compound  symmetry  case  functional  remark  result  experimental value
RbPaF6  Cmme, no. 67  pressurized to 7.5 GPa  PBE0  -  theoretical smallest direct gap 7.130 eV  -
Cd2Mg2SeTe3  P3m1, no. 156  -  DFT (PBEsol)  -  theoretical smallest direct gap 1.190 eV  -
Ba3W2O9  R-3m, no. 166  pressurized to 6 GPa  DFT (r2SCAN)  -  theoretical smallest direct gap 3.223 eV  -
RbZn4P3  R-3m, no. 166  -  HSE12  -  theoretical smallest direct gap 1.595 eV  -
Y3TaO7  Cmcm, no. 63  shear strain of +4.5% between the [001] and [100] directions  GW (G₀W₀@r2SCAN)  -  theoretical smallest direct gap 5.594 eV  -
CsH3Cu2S2O10  C2/m, no. 12  -  hybrid DFT (HSE06)  doubtful: the k-points may have missed a band edge, or a crossing of bands  theoretical smallest direct gap 0.178 eV  -
C4Br2F6Te  C2/c, no. 15  pressurized to 1.5 GPa  HSE06+D3  -  theoretical smallest direct gap 3.511 eV  -
orthorhombic silicon disulfide  -  uniaxial strain ∥ [001]: +1%  LC-ωPBE  -  theoretical smallest direct gap 9.847 eV  -
Bi4Te4SeS  P2/m, no. 10  uniaxial strain ∥ [010]: -1.5%  PBEsol0  -  theoretical smallest direct gap 1.419 eV  -
C5H5FIN  P2_1/m, no. 11  -  DD-RSH-CAM  -  theoretical smallest direct gap 4.722 eV  -
Na2AgTl3S6  C2/m, no. 12  +2.25% equibiaxial strain in (001)  sX-LDA  -  theoretical smallest direct gap 0.904 eV  -
Zn3CdHg2S6  P1, no. 1  -  TASK  -  theoretical smallest direct gap 2.184 eV  -
Mg2HfZrN4  P2/m  -2% biaxial strain in the (001) plane  GLLB-SC  -  theoretical smallest direct gap 2.455 eV  -
As2SeSBr2  Pm, no. 6  -  DD-r2SCANH  -  theoretical smallest direct gap 1.930 eV  -
C10H8Br2Cl2N2Pt  P-1, no. 2  pressurized to 4 GPa  optB88-vdW  -  theoretical smallest direct gap 1.487 eV  -
C5H5Br2N  Pca2_1, no. 29  pressurized to 6 GPa  DD-RSH-CAM  -  theoretical smallest direct gap 4.186 eV  -
K2TiPoO6  Fm-3m, no. 225  -  hybrid DFT (HSE06)  -  theoretical smallest direct gap 1.562 eV  -
C2H4S2  Pna2_1, no. 33  shear strain of +1.5% between the [010] and [100] directions  B3LYP  doubtful: the cell may not be fully relaxed  theoretical smallest direct gap 3.678 eV  -
cadmium sulfide (CdS)  R3m, no. 160  -  mTASK  -  theoretical smallest direct gap 2.977 eV  CdS (P63mc): band gap = 2.42 eV (bulk)
Bi2O3  P-421c  +0.5% uniaxial strain along [110]  LMBJ  -  theoretical smallest direct gap 2.720 eV  unstrained Bi2O3 (β, tetragonal, P-421c): band gap = 2.58 eV
In2Al6As7Sb  P3m1, no. 156  -  hybrid DFT (HSE06)  -  theoretical smallest direct gap 0.277 eV  -
TiSnPtTe6  Cm, no. 8  -1.2% equibiaxial strain in (010)  hybrid DFT (HSE06)  doubtful  theoretical smallest direct gap 0.669 eV  -
Sc5AgSe8  I-4  -  vdW-DF2  -  theoretical smallest direct gap 0.742 eV  -
KTlO  C2/m, no. 12  uniaxial strain ∥ [100]: +0.8%  N12  -  theoretical smallest direct gap 1.733 eV  -
Be2Si2SbAs3  C2  -  DD-r2SCANH  -  theoretical smallest direct gap 1.418 eV; median energy of the optical transitions 4.858 eV  -
LiIrSi2O6  R3, no. 146  -  AM05  -  theoretical smallest direct gap 2.751 eV  -
C3H9ClSn  P2_1/m, no. 11  pressurized to 2 GPa  DD-r2SCANH  -  theoretical smallest direct gap 8.005 eV  -
C2H5N11O2  P-1, no. 2  -  r2SCAN+D3(BJ)-ATM  -  theoretical smallest direct gap 2.283 eV  -
BaYSe2H  P4/mmm  on the lattice of BaYSe2F  mBEEF  -  theoretical smallest direct gap 2.586 eV  -
pyrite-type GeN2  Pa-3  -  hybrid DFT (HSE06)  -  theoretical smallest direct gap 4.397 eV  -
NaYIn2I6  R3, no. 146  -  DD-PBE0  -  theoretical smallest direct gap 3.609 eV  -
Pb5S2Se2Te  R3m, no. 160  -  DFT (r2SCAN)  -  theoretical smallest direct gap 0.739 eV  -